Simulation summary

Compound	Symmetry	Case	Functional	Overall reaction energy per removed atom [eV]
bulk crystalline Cu2O	Pn-3m	etch reaction 1/2 Cu2O(s) + CH3OH(g) → Cu(OCH3)(g) + 0.5 H2O(g)	r²SCAN+rVV10	3.24